Simulation summary

## pristine Cu(110), HfCl4 adsorbed on a full inhibitor layer of aniline (bound by aniline → C6H6N* + ½ H2; 3.7 per nm²), 1.08 nm² of surface per supercell
r²SCAN+rVV10 results
minimum Hf(molecule)–C(inhibitor) distance: 2.74 Å
height of the precursor Hf atom above the topmost heavy atom of the undisturbed layer: 1.2 Å
q_Bader of the adsorbed molecule: -0.09 e

## amorphous HfO2 surface bearing 6.7 OH groups per nm², HfCl4 adsorbed on a full inhibitor layer of benzoic acid (bound by PhCOOH + OH* → C7H5O2* + H2O; 5.0 per nm²), less one molecule per cell,, 1.19 nm² of surface per supercell
r²SCAN+rVV10 results
remark: one patch of a glass that a learned potential made
minimum Hf(molecule)–C(inhibitor) distance: 3.64 Å
height of the precursor Hf atom above the topmost heavy atom of the undisturbed layer: -1.2 Å
q_Bader of the adsorbed molecule: -0.02 e